First-principles data

SnAg$_{6}$Sb [P4/mmm, No. 123], neutral tin vacancy, 32-atom simulation cell by DFT (r2SCAN) => average displacement of first-nearest-neighbor atoms away from the defect site -0.058 Å, maximum host-atom displacement Δr$_{max}$ 0.125 Å
VSe$_{2}$ [P6$_{3}$/mmc, No. 194], neutral vanadium vacancy (site 1 of 2), 36-atom simulation cell by r2SCAN+D3(BJ) => average displacement of first-nearest-neighbor atoms away from the defect site -0.092 Å, maximum host-atom displacement Δr$_{max}$ 0.190 Å
TlMgCsF$_{4}$ [I4mm, No. 107], neutral fluorine vacancy (2-fold site), 35-atom simulation cell by DFT (r2SCAN) => average displacement of first-nearest-neighbor atoms away from the defect site 0.201 Å, maximum host-atom displacement Δr$_{max}$ 0.201 Å
InK$_{2}$CsCl$_{6}$ [R3, No. 146], neutral indium vacancy, 40-atom simulation cell by hybrid DFT (HSE06) => average displacement of first-nearest-neighbor atoms away from the defect site -0.031 Å, maximum host-atom displacement Δr$_{max}$ 1.505 Å
Al$_{2}$Sc$_{6}$N [Fm$\bar{3}$m, No. 225], neutral scandium vacancy, 36-atom simulation cell by DFT (r2SCAN) => average displacement of first-nearest-neighbor atoms away from the defect site 0.100 Å, maximum host-atom displacement Δr$_{max}$ 0.133 Å
Sc$_{2}$Y$_{2}$Ge$_{2}$N [I4/mmm, No. 139], neutral yttrium-on-scandium antisite, 35-atom simulation cell by DFT (r2SCAN) => average displacement of first-nearest-neighbor atoms away from the defect site 0.104 Å, maximum host-atom displacement Δr$_{max}$ 0.105 Å
InCrHf$_{2}$ [P4/mmm, No. 123], neutral chromium vacancy, 32-atom simulation cell by DFT (r2SCAN) => average displacement of first-nearest-neighbor atoms away from the defect site -0.039 Å, maximum host-atom displacement Δr$_{max}$ 0.039 Å
V$_{2}$Zr$_{5}$C$_{2}$N$_{5}$ [P1, No. 1], neutral nitrogen vacancy (site 5 of 5), 28-atom simulation cell by DFT (r2SCAN) => average displacement of first-nearest-neighbor atoms away from the defect site 0.051 Å
Pt$_{3}$RhZr$_{2}$Si$_{4}$ [P$\bar{4}$m2, No. 115], neutral silicon vacancy (site 3 of 3), 40-atom simulation cell by DFT (r2SCAN) => average displacement of first-nearest-neighbor atoms away from the defect site -0.034 Å, maximum host-atom displacement Δr$_{max}$ 0.099 Å
Al$_{3}$In$_{2}$PdY$_{3}$ [P31m, No. 157], neutral palladium-on-yttrium antisite, 27-atom simulation cell by DFT (r2SCAN) => average displacement of first-nearest-neighbor atoms away from the defect site -0.024 Å, maximum host-atom displacement Δr$_{max}$ 0.214 Å
Ti2Mn4Al3 [P-3m1], neutral Ti-on-Al antisite (next to 8 Mn and 6 Ti), 36-atom cell by DFT-PBEsol => average displacement of first-nearest-neighbor atoms away from the defect site -0.006 Å, maximum host-atom displacement Δr$_{max}$ 0.056 Å
SrRu2GeAs [I4mm], neutral As vacancy, 25-atom cell by DFT (r2SCAN) => average displacement of first-nearest-neighbor atoms away from the defect site -0.163 Å, maximum host-atom displacement Δr$_{max}$ 0.575 Å
V$_{2}$W$_{2}$S$_{5}$Se$_{3}$ [P3m1, No. 156], neutral vanadium vacancy (next to 6 S), 36-atom simulation cell by r2SCAN+D3(BJ) => average displacement of first-nearest-neighbor atoms away from the defect site 0.392 Å, maximum host-atom displacement Δr$_{max}$ 1.018 Å
VLiRb$_{2}$O$_{4}$ [Cmc2$_{1}$, No. 36], neutral rubidium vacancy (7-fold site), 32-atom simulation cell by DFT (r2SCAN) => average displacement of first-nearest-neighbor atoms away from the defect site 0.040 Å, maximum host-atom displacement Δr$_{max}$ 0.253 Å
ordered GaP$_{0.625}$As$_{0.375}$ [R3m, No. 160], neutral gallium-on-phosphorus antisite (site 2 of 5), 48-atom simulation cell by DFT (r2SCAN) => average displacement of first-nearest-neighbor atoms away from the defect site 0.063 Å, maximum host-atom displacement Δr$_{max}$ 0.093 Å
AlGa$_{6}$InP$_{8}$ [P1, No. 1], neutral phosphorus vacancy (site 4 of 8), 32-atom simulation cell by DFT (r2SCAN) => average displacement of first-nearest-neighbor atoms away from the defect site -0.122 Å, maximum host-atom displacement Δr$_{max}$ 0.326 Å
TaV2 [P63/mmc], neutral Ta vacancy, 36-atom cell by DFT (r2SCAN) => average displacement of first-nearest-neighbor atoms away from the defect site 0.028 Å, maximum host-atom displacement Δr$_{max}$ 0.087 Å
Sn$_{5}$InAu$_{3}$Ni$_{3}$ [P3m1, No. 156], neutral nickel vacancy (site 2 of 3), 36-atom simulation cell by DFT (r2SCAN) => average displacement of first-nearest-neighbor atoms away from the defect site -0.029 Å, maximum host-atom displacement Δr$_{max}$ 0.052 Å
Ti$_{5}$RbSe$_{8}$ [C2/m, No. 12], neutral selenium vacancy (site 3 of 4), 28-atom simulation cell by DFT (r2SCAN) => average displacement of first-nearest-neighbor atoms away from the defect site 0.387 Å, maximum host-atom displacement Δr$_{max}$ 0.451 Å
GaSc$_{3}$O [P6$_{3}$/mmc, No. 194], neutral gallium vacancy, 30-atom simulation cell by DFT (r2SCAN) => average displacement of first-nearest-neighbor atoms away from the defect site 0.047 Å, maximum host-atom displacement Δr$_{max}$ 0.068 Å
V$_{2}$CGe [R3m, No. 160], neutral vanadium vacancy (site 1 of 2), 28-atom simulation cell by DFT (r2SCAN) => average displacement of first-nearest-neighbor atoms away from the defect site 0.010 Å, maximum host-atom displacement Δr$_{max}$ 0.081 Å
Al$_{6}$MoZr [P4/mmm, No. 123], neutral molybdenum vacancy, 32-atom simulation cell by DFT (r2SCAN) => average displacement of first-nearest-neighbor atoms away from the defect site -0.007 Å, maximum host-atom displacement Δr$_{max}$ 0.100 Å
Ga$_{2}$SrS$_{2}$Se$_{2}$ [Cccm, No. 66], neutral gallium vacancy, 42-atom simulation cell by hybrid DFT (HSE06) => average displacement of first-nearest-neighbor atoms away from the defect site -0.248 Å, maximum host-atom displacement Δr$_{max}$ 0.661 Å
ordered W$_{0.8}$Mo$_{0.2}$ [I4/m, No. 87], neutral tungsten vacancy, 25-atom simulation cell by DFT (r2SCAN) => average displacement of first-nearest-neighbor atoms away from the defect site -0.016 Å, maximum host-atom displacement Δr$_{max}$ 0.025 Å